First-principles data

In experiments on O5Ta2 (phase not stated), the band gap is 3.85 eV (crystalline). tetragonal O5Ta2 (I-4, #82) was studied in PBEsol, where its calculated band gap Eg equals 2.88 eV. cubic O3RaSb (Fm-3m, #225) was studied in HSE06, where its calculated band gap Eg equals 1.44 eV.